1. rutile-structured TiO2 with 1 zinc substituted for titanium and 1 missing oxygen atom per 12 formula units, lowest arrangement found, stress-free, space group Pm, the ideal rutile cell's axes a ≤ b: GGA-PBEsol (remark: not checked against measurements; undoped rutile TiO2 comes out much too soft; includes local shifts around the defects) mean polar off-centring of titanium along the a axis 0.001 Å, mean polar off-centring of titanium along the b axis 0.001 Å, avg. Ti polar shift ∥ c 0.081 Å
2. hcp Ru (11-22)[1-100] symmetric tilt grain boundary containing Ti, substituting for Ru 2.3 Å from the boundary plane, one solute atom per 0.95 nm²: r2SCAN meta-GGA (remark: this method missed its lab check) solute segregation energy, referenced to a substitutional site in bulk Ru (negative values favour segregation) -0.10 eV
3. underdense amorphous InGaZnO4 of density 4.75 g/cm³, Ga atom (with a share of the trapped electrons; neighbours O at 1.88, 1.89 and 2.04 Å; nearest metal Zn at 2.87 Å; 1.6 Å from the defect) at an O vacancy (charge 0; the missing O was bonded to 1 In, 2 Ga and 1 Zn; nearest metals Ga at 1.6 Å, In at 2.1 Å, Ga at 2.2 Å, Zn at 2.5 Å and Ga at 2.9 Å): LAK ΔSCF on r2SCAN geometries (remark: not checked against measurements; a learned potential made the glass) Ga 2p chemical shift in binding energy, referenced to the average of all Ga sites in the defect-free film -0.87 eV
4. aluminum arsenide AlAs, H(As) center, charge +2, H relaxed off the site, no free-carrier scattering, 1e20 defects/cm³: HSE06 (partly with r2SCAN force constants) + T-matrix and Boltzmann transport (remark: the same calculation in r2SCAN missed its lab check on dopants that give free carriers; the defect's scattering is probably a little low) κ_L at 200 K 33.0 W/(m·K), κ_L at 400 K 21.1 W/(m·K), κ_L at 600 K 16.3 W/(m·K)
5. the gas-phase ligand exchange In(CH3)3 + Zn(C2H5)2 → In(C2H5)(CH3)2 + Zn(C2H5)(CH3): PW6B95-D3(BJ) on a saddle from the learned potential OrbMol-v2 (remark: not checked against measurements; DFT didn't confirm this saddle) singlet TS electronic energy with respect to the isolated reactants -21.0 kJ mol⁻¹
6. the reaction SiF2CH3* → CH3* + SiF2* on Si-terminated tetragonal MoSi2(112): optB88-vdW//rev-vdW-DF2 (remark: the same calculation in rev-vdW-DF2 missed its lab check; only an estimate, as no saddle converged) activation energy (E_a) relative to the adsorbed reactant state 0.96 eV
7. NiSi(010) without adsorbates, in the Pnma convention that takes b as the shortest axis, MoCl5 adsorbed, 1.13 nm² cell, gas at 10 Pa: transition-state theory on r2SCAN+rVV10 (remark: not checked against measurements; the slab has a lower form) log10(θ) at adsorption-desorption equilibrium for the intact molecule, 250 °C, reactions ignored 0.0
8. the gas-phase dissociation CClBrI → CClBr + I: B2GP-PLYP-D3(BJ)//ωB97X-D3(BJ) (remark: not checked against measurements) BDE at 0 K 1.76 eV